Simulation summary

Within HISS, the scandium zirconium silicide ScZrSi [P4/nmm] is found to have a density of states within about 0.4 eV of the Fermi energy of 0.444 states/eV per atom.
Within DFT-r2SCAN, a (110)-oriented surface of RhCo2Ni2Al5 intermetallic [P4/mmm] (4.0 Å film) is found to have a density of states within about 0.2 eV of the Fermi energy of 0.498 states/eV per atom, a degree of spin polarisation around EF of 5.00 % and a maximum local spin moment of 1.592 μB.
the cadmium zinc mercury telluride CdZn2HgTe4 [I-4] was studied in DFT-PBEsol, where its elastic stiffness coefficient c44 equals 25.30 GPa, its Voigt-Reuss-Hill Poisson ratio ν_VRH equals 0.322, its polycrystalline longitudinal sound velocity equals 3.321 km s⁻¹, its transverse sound velocity vt of the polycrystalline aggregate equals 1.703 km s⁻¹ and its elastic Debye temperature θD equals 180.8 K.
Within DFT-r2SCAN, a (10-11)-oriented surface of Ag7In6 intermetallic [R-3m] (9.6 Å film) is found to have an average nearest-neighbor distance of 2.844 Å, a slab thickness d between the centres of the outermost atoms of 9.533 Å and a smallest interatomic separation of 2.774 Å.
Within DFT-PBEsol, the yttrium scandium aluminum nitride YSc4Al3N8 [R3m] is found to have a Voigt–Reuss–Hill shear modulus of 146.7 GPa, a modulus of elasticity (Hill average) of 359.1 GPa, an elastic stiffness coefficient c11 of 418.6 GPa, an elastic stiffness coefficient c12 of 128.2 GPa and an elastic stiffness coefficient c13 of 95.53 GPa.
Within DFT-HSE06, a (10-10)-oriented film of La6GaSn2 intermetallic (about 7 Å thick (on the ordered crystal's own axes), with Sc for the outermost La) is found to have an E_vac − EF of 3.24 eV.
An aluminum atom occupying a manganese lattice site (site 2 of 2) in rubidium manganese oxide Rb2Mn3O4 [P-1] (1 in 12) was studied in DFT-HSE06 (remark: not the ground state), where its cell parameter a equals 5.980 Å, its lattice constant b equals 6.606 Å, its unit-cell parameter c equals 8.393 Å, its average bond length at the dopant site (4 nearest neighbors) equals 1.788 Å and its per-atom volume change ΔV/V0 equals -2.359 %.
Within DFT-HSE06, Ca2Pd2Zn intermetallic [C2/m] is found to have a calculated energy band gap of 0.00 eV.
Within r2SCAN+SOC, a scandium atom occupying a zirconium lattice site in ZrV2Ga4 intermetallic [I4/mmm] (1 in 4) is found to have a density of states within about 0.4 eV of the Fermi energy of 0.449 states/eV per atom.
Within PET-OMAD-S (machine-learned potential), Au4C6Se5S [P1] is found to have a bulk modulus of 25 GPa.
the mercury indium chloride HgInCl [I4/mmm] was studied in DFT (LDA), where its density of states within about 0.4 eV of the Fermi energy equals 0.102 states/eV per atom.
A niobium atom occupying an indium lattice site (site 2 of 2) in indium orthovanadate-I (1 in 4) was studied in DSH, where its calculated E_LUMO − E_HOMO equals 3.728 eV, its total magnetization of the cell equals 2 μB and its maximum local spin moment equals 0.972 μB.
A two-dimensional (2D) nanosheet of AuSb2S2 [P21/m] (2 layers) was studied in HISS (remark: doubtful), where its E_vac − EF equals 5.50 eV.
A neutral Zn-on-Cr antisite in CrIr2Zn [P4/mmm] (32-atom cell) was studied in DFT-HSE06, where its density of states within about 0.4 eV of the Fermi energy equals 0.447 states/eV per atom.
Within DFT-PBEsol, the cadmium manganese oxide Cd2Mn3O8 [C2/m] (remark: not the ground state) is found to have a calculated energy band gap of 0.67 eV.
Mo2Ir5Pt intermetallic [Amm2] was studied in DFT (LDA), where its E_form equals -0.33 eV per atom.
The (110) surface of ScZr5Ru4 [P4/mmm] (9.2 Å film) was studied in r2SCAN+rVV10, where its calculated energy band gap equals 0.00 eV.
Within DFT-PBEsol, a (010)-oriented surface of vanadium niobium oxide VNbO4 [Pbcn] (5.7 Å film) is found to have a density of states within about 0.2 eV of the Fermi energy of 0.341 states/eV per atom, a degree of spin polarisation around EF of 68.28 % and a maximum local spin moment of 1.234 μB.
An antimony atom occupying a titanium lattice site (site 1 of 2) in copper titanium oxide Cu2Ti3O8 [C2/m] (1 in 6) was studied in WC (remark: not the ground state), where its calculated E_LUMO − E_HOMO equals 0.000 eV.
Within DFT-HSE06, an aluminum atom occupying a zinc lattice site (9-fold site) in platinum zinc germanide Pt2Zn3Ge2 [P63/mmc] (1 in 18) is found to have an energy of substitution of -0.66 eV.
Ta2AlC MAX phase [P63/mmc] was studied in DFT-HSE06, where its density of states within about 0.4 eV of the Fermi energy equals 0.250 states/eV per atom.
Within DFT-HSE06, the (11-20) surface of PdZnF6 [R-3] (5.0 Å film) is found to have a CBM depth below vacuum of 6.47 eV.
A neutral N vacancy (next to 4 Hf and 2 Ti) in Hf3TiN4 [Cmmm] (32-atom cell) was studied in DFT-PBEsol, where its density of states within about 0.4 eV of the Fermi energy equals 0.359 states/eV per atom.
Within evGW@r2SCAN, TlGeSbBr6 [P312] is found to have a calculated largest spacing between adjacent energy levels near the Fermi level of 3.534 eV and a calculated E_LUMO − E_HOMO of 3.534 eV.